According to r2SCAN on HSE06 geometries, Cu_{i}-Sr_{Hf} in monoclinic HfO2 [P21/c, no. 14] (charge +2, spin 1/2, about C1 symmetry, nucleus: Cu with 4 O at 1.81 to 1.83 Å and 2 Hf at 2.58 to 2.59 Å, part of the defect, 3.7 Å from the atom with the most spin) (remark: transition-metal guests' couplings missed their lab check) has a Fermi contact contribution to the ⁶³Cu hyperfine coupling of -0.70 MHz and a ⁶³Cu anisotropic hyperfine constant b (A∥ = a + 2b) of -0.32 MHz.